DFT results

monoclinic SnGe7Si4 in Cm was studied in GFN1-xTB (tight binding), where its bulk modulus B_0 equals 72 GPa.
Within PBE, orthorhombic NaMgHBr2 in Pmmm (external pressure of 1.5 GPa) is found to have a mean atomic volume of 21 Å^3/atom.
Within LDA, Heusler MnPd2Al in Fm-3m is found to have a net magnetic moment μ of 1.0 Bohr magnetons per atom.
Within PBE+D3(BJ), trigonal WVSSe3 in P3m1 (using the WMoSSe3 cell parameters) is found to have a net magnetic moment μ of 0.1 Bohr magnetons per atom.